Calculated properties

| compound | space group | case | theory | calculated E_gap [eV] |
|---|---|---|---|---|
| cubic Sc3MnS4 | Pm-3m, no. 221 | - | HSE06 | 0.0 |
| CsAuC2 | C2/m | - | PBEsol+D3 | 1.9 |
| tetragonal V3C2 | P4/mbm, no. 127 | - | r²SCAN | 0.0 |
| tetragonal Hf4VC5(001) slab | I4/mmm, no. 139 | 11.2 Å slab | HSE06 | 0.0 |
| tetragonal trilithium niobate(100) slab | I4/mmm, no. 139 | 10.2 Å slab | r2SCAN+D3(BJ) | 1.8 |
| monoclinic InAl2Sb3(100) slab | C2, no. 5 | 20.0 Å slab | HSE06 | 1.3 |
| tetragonal AgCd2AlTe4 | I-42m, no. 121 | - | M11 | 6.0 |
| trigonal HfZrSbAs(11-20) slab | P-3m1, no. 164 | 3.9 Å slab | r²SCAN | 0.0 |
| monoclinic FePt2Pd2Ni3 | P2/m, no. 10 | - | AM05 | 0.0 |
| Ta5W4Pd | P4/mmm | (110) surface, 9.1 Å film | HSE06 | 0.0 |
| rhombohedral MgCr5Te6Se2 | R3m, no. 160 | - | HSE06 | 0.0 |
| L12 Fe3Pt | Pm-3m | (311) surface, 6.6 Å film | r²SCAN | 0.0 |